Calculated properties

Within HSE06, CdSiP2 (I-42d, tetragonal) is found to have a unit-cell parameter a of 5.696 Å and a lattice constant c of 10.48 Å. As measured, CdSiP2 (I-42d) has a = 5.678, c = 10.431 Å (chalcopyrite, 298 K).
Within HSE06, a (11-20)-oriented AlAg6 surface (R-3, rhombohedral) (d_slab = 3.8 Å) (remark: doubtful) is found to have a density of states N(E) averaged over approximately EF ± 0.2 eV of 0.255 states/eV per atom.